DFT results

Task: estimate the mBEEF result for Re3Pb [P4mm, No. 99] (remark: doubtful: it includes the strain energy of another functional's geometry).
Answer: energy of formation 1.1 eV per atom

Q: What does HSE06 give for Au5PbGe [P4/mmm, No. 123]?
A: The energy of formation is 0.1 eV per atom.

Q: What does HSE06+D3(BJ) give for Sn3TeS3Se2 [P3m1] (remark: doubtful: it includes the strain energy of another functional's geometry)?
A: The energy of formation is -0.4 eV per atom.

Q: What does PET-OMat-S (machine-learned potential) give for HfMoS2Te2 [P3m1] (remark: doubtful: it includes the strain energy of another functional's geometry)?
A: The energy of formation is -0.7 eV per atom.

Task: estimate the r²SCAN result for Mg4RhNi2Ag [R-3m, No. 166].
Answer: energy of formation -0.2 eV per atom

Q: What does r²SCAN give for Ti2NiAl3 [Cmmm]?
A: The energy of formation is -0.5 eV per atom.

Q: What does r²SCAN+rVV10 give for Hf2Zr2Se7Te [Pm, No. 6] (remark: doubtful: it includes the strain energy of another functional's geometry)?
A: The energy of formation is -1.5 eV per atom.

Q: What does vdW-DF-cx give for Ni2AgSn [Amm2, No. 38] (remark: doubtful: it includes the strain energy of another functional's geometry)?
A: The energy of formation is 0.1 eV per atom.

Task: estimate the SOGGA result for La2MnRu3As4 [P-4m2, No. 115] (remark: doubtful: it includes the strain energy of another functional's geometry).
Answer: energy of formation -0.7 eV per atom

Task: estimate the r²SCAN result for Sc3IrRhPb [I4/mmm, No. 139] (I4/mmm order with 100% unlike pairs).
Answer: energy of formation -0.9 eV per atom

Q: What does TM give for zirconium dodecaboride (ZrB12) [Fm-3m, No. 225]?
A: The energy of formation is -0.2 eV per atom.

Task: estimate the GGA-PBEsol result for Mn3Cr5 [Im-3m].
Answer: energy of formation 0.0 eV per atom

Task: estimate the r²SCAN+rVV10 result for AsSb [Fm-3m, No. 225].
Answer: energy of formation 0.1 eV per atom

Q: What does LDA give for ordered NbSe0.75S1.25 [Cm, No. 8] (Cm order with 58% unlike pairs) (remark: doubtful: it includes the strain energy of another functional's geometry)?
A: The energy of formation is -1.0 eV per atom.

Q: What does WC give for Y2CoWO6 [R-3, No. 148] (remark: doubtful: it includes the strain energy of another functional's geometry)?
A: The energy of formation is -2.5 eV per atom.

Task: estimate the LDA result for AuAgSn4 [Imma] (remark: doubtful: it includes the strain energy of another functional's geometry).
Answer: energy of formation 0.0 eV per atom